First-principles data

[r²SCAN+D3(BJ)] Ga2S2Te in I4_1md, no. 109, biaxially strained by +1.2% in the (001) plane: energy relative to the unstrained structure = 1.410 meV atom⁻¹, average in-plane stress (tensile positive) = 0.863 GPa
[MACE-MPA-0 (machine-learned potential)] Li2PtOsO6 in R-3, no. 148, biaxially strained by -1% in the (0001) plane: energy relative to the unstrained structure = 1.287 meV atom⁻¹, average in-plane stress (tensile positive) = -2.076 GPa
[MACE-MPA-0 (machine-learned potential)] rock-salt CdS, (001) biaxial strain, ε∥ = +4.5%, ε⊥ = 0: energy relative to the unstrained structure = 35.87 meV atom⁻¹, average in-plane stress (tensile positive) = 5.282 GPa
[r²SCAN] RuPdGe2 in Pmn21, +1.5% biaxial strain in the (100) plane, other dimensions held: energy relative to the unstrained structure = 8.787 meV atom⁻¹, average in-plane stress (tensile positive) = 6.125 GPa